Calculated properties

When a (100) slab of Fe₂Sn₁₃ (No. 2) (13.6 Å thin film) is calculated with r²SCAN, the density of electronic states g(E) within roughly 0.2 eV on either side of the Fermi level is 0.427 states/eV per atom.